{"formula": "Ba2BiI", "sg": "R-3m, rhombohedral", "case": "calcium incorporated on the barium sublattice (CaBa), 1 in 14", "xc": "hybrid DFT (HSE06)", "computed widest gap in the density of states around E_F [eV]": 1.345, "computed occupied-unoccupied gap [eV]": 1.345}
{"formula": "cubic CaSiO3 perovskite", "sg": "Pm-3m", "case": "W substituting for Ca, 1 in 8", "xc": "DFT-PBEsol", "total spin magnetic moment of the cell [μ_B]": 4, "maximum local spin moment [μ_B]": 2.841}
{"formula": "Hf2ZrTiS8", "sg": "P1", "case": "N substituting for S (site 8 of 8), 1 in 16", "xc": "HSE06+D3(BJ)", "computed widest gap in the density of states around E_F [eV]": 0.996, "computed occupied-unoccupied gap [eV]": 0.000}
{"formula": "HfTiSnS6", "sg": "Cm, monoclinic", "xc": "HSE06+D3", "V/N [Å³/atom]": 22}
{"formula": "Ca2Pd2Au3", "sg": "C2/m, monoclinic", "case": "(001)-oriented surface, 12.8 Å film", "xc": "hybrid DFT (HSE06)", "computed band gap [eV]": 0.0}
{"formula": "Hf4TaSb4", "sg": "I4/m, tetragonal", "xc": "DFT (r2SCAN)", "density of states N(E) averaged over approximately E_F ± 0.4 eV [states/eV per atom]": 0.712, "mixing enthalpy with respect to I4/m Hf5Sb4 and I4/m Ta5Sb4 [meV/atom]": -42.79}
{"formula": "Ca2Ru2O7", "sg": "I41/amd", "case": "Ta substituting for Ru, 1 in 8", "xc": "TM", "remark": "doubtful: it includes the strain energy of another functional's geometry", "substitutional energy [eV]": -6.8}
{"formula": "Zr2In3", "sg": "P4/m, tetragonal", "xc": "PET-OMat-S (machine-learned potential)", "formation enthalpy [eV per atom]": -0.3}
{"formula": "beta-dysprosium dihydride", "case": "(110)-oriented surface, 3.7 Å film", "xc": "DFT-PBEsol", "computed band gap [eV]": 0.0}
{"formula": "Cu3Au-type Pt3Sn", "case": "(111)-oriented surface, 4.6 Å film", "xc": "hybrid DFT (HSE06)", "remark": "doubtful: it includes the strain energy of another functional's geometry", "surface energy per unit area [J/m2]": 1.5}
{"formula": "PdAuAl4", "sg": "P4/mmm, tetragonal", "case": "(101)-oriented surface, 13.7 Å film", "xc": "DFT-PBEsol", "work function Φ [eV]": 4.4}
{"formula": "Ti5Mo3", "sg": "P4/mmm, tetragonal", "case": "(110)-oriented surface, 11.2 Å film", "xc": "PET-OMAD-S (machine-learned potential)", "surface energy per unit area [J/m2]": 2.1}
{"formula": "La2Ir4AsP3", "sg": "P-4m2, tetragonal", "xc": "hybrid DFT (HSE06)", "density of states N(E) averaged over approximately E_F ± 0.4 eV [states/eV per atom]": 0.300}
{"formula": "Hf3Zr2TaN6", "sg": "P3m1, trigonal", "case": "neutral hafnium vacancy (VHf) (site 3 of 3), 48-atom cell", "xc": "DFT (r2SCAN)", "average nearest-neighbor outward relaxation at the defect site [angstrom]": 0.082, "largest displacement magnitude among host-lattice atoms [angstrom]": 0.085}
{"formula": "Nd2Ni2Al", "sg": "Immm, orthorhombic", "xc": "DFT-PBEsol", "remark": "doubtful", "lattice parameter a [angstrom]": 4.146, "c [angstrom]": 8.543, "shortest interatomic distance d_min [angstrom]": 2.491}
{"formula": "Sc3ZnAl2", "sg": "P4/mmm, tetragonal", "case": "(110)-oriented surface, 9.3 Å film", "xc": "vdW-DF3-opt2", "remark": "doubtful: it includes the strain energy of another functional's geometry", "surface energy per unit area [J/m2]": 1.5}
{"formula": "TiCu2Al4", "sg": "R3m, rhombohedral", "xc": "hybrid DFT (HSE06)", "computed band gap [eV]": 0.0}
{"formula": "MgLaZn2In", "sg": "I-4m2", "xc": "DFT-PBEsol", "density of states N(E) averaged over approximately E_F ± 0.2 eV [states/eV per atom]": 0.607, "G_VRH [GPa]": 38.95, "VRH-averaged elastic modulus E [GPa]": 97.27, "stiffness matrix element C11 [GPa]": 111.8, "stiffness matrix element C12 [GPa]": 30.46, "stiffness matrix element C13 [GPa]": 48.99}
{"formula": "Ta2VO6", "sg": "P42/mnm", "case": "Ti substituting for Ta, 1 in 8", "xc": "OFR2", "remark": "not the ground state", "total spin magnetic moment of the cell [μ_B]": 11, "maximum local spin moment [μ_B]": 2.208}
{"formula": "In2Ga3P2Sb3", "sg": "Cm, monoclinic", "xc": "hybrid DFT (HSE06)", "computed widest gap in the density of states around E_F [eV]": 0.588, "computed occupied-unoccupied gap [eV]": 0.588}
{"formula": "Ti3VMn4", "sg": "P4/mmm", "case": "neutral Ti vacancy (site 1 of 2), 32-atom cell, from the pure elements", "xc": "PET-OMat-S (machine-learned potential)", "E_form [eV]": 3.8}
{"formula": "SnSiGe2", "sg": "Imm2", "xc": "hybrid DFT (HSE06)", "computed direct band gap [eV]": 0.270}
{"formula": "In2GaP2Sb", "sg": "Imm2", "case": "Ge substituting for Ga, 1 in 5", "xc": "DFT (LDA)", "remark": "doubtful: it includes the strain energy of another functional's geometry", "substitutional energy [eV]": 1.3}
{"formula": "Ag8CuIn5", "sg": "P3m1, trigonal", "case": "zinc incorporated on the silver sublattice (ZnAg) (site 6 of 8), 12.5% Zn", "xc": "DFT (LDA)", "density of states N(E) averaged over approximately E_F ± 0.4 eV [states/eV per atom]": 0.319}